Computed values

a suspended 5-cation-layer-thick membrane cut parallel to the (110) plane of polar orthorhombic HfO$_{2}$ (Pmn2_1) (orientation given for a 3.4 × 5.1 × 3.8 Å bulk cell, top and bottom each with 2 × (O exchanged for 2 F) per 47 Å²) was studied in r²SCAN+rVV10 (remark: the same calculation in HSE06 missed its lab check; the k-mesh can miss a band edge), where its E$_{vac}$ − E$_{VBM}$(bulk) averaged over both surfaces equals 8.66 eV.
Within HSE06 on r²SCAN+rVV10 geometries, a free-standing (011) slab of polar orthorhombic (Pca21) Hf$_{0.5}$Zr$_{0.5}$O$_{2}$ with 8 cation layers (polar axis c, Hf and Zr in alternate planes, at -3% biaxial strain, with 1 × (OH⁻ added on the positive face and H⁺ added on the negative face) per 35 Å² cell) (remark: not checked against measurements; sensitive to the arrangement of H; the k-mesh can miss a band edge) is found to have an IP of the P+ surface of 7.53 eV, an ionization energy of the negative polar surface of 6.44 eV, a depth of the conduction band minimum below the vacuum level of the positive polar face of 2.50 eV, an electron affinity of the negative polar surface of 1.42 eV and a calculated bandgap (counting any surface states) of 5.02 eV.
a free-standing (010) film of 4 cation layers cut from antipolar orthorhombic (Pbca) ZrO2 (indexed on a 10.1 × 5.3 × 5.1 Å cell, bare) was studied in one-shot HSE06 on r²SCAN+rVV10 orbitals and geometries (remark: this method missed its lab check; the k-mesh can miss a band edge), where its E$_{vac}$ − E$_{VBM}$(bulk) averaged over both surfaces equals 9.63 eV.
Within one-shot HSE06 on r²SCAN+rVV10 orbitals and geometries, the 6-cation-layer unsupported (001) slab of anatase TiO$_{2}$ (space group I41/amd) (double-sided adsorption, 6 H$_{2}$O per side per (2×2) cell of 57 Å²) (remark: this method missed its lab check; some molecules are loosely bound and turn easily; sensitive to the arrangement of H; the k-mesh can miss a band edge) is found to have a bulk-referenced IP of the surface with the higher vacuum energy of 7.02 eV and a depth of the bulk valence band maximum below the lower of the two surface vacuum levels of 6.96 eV.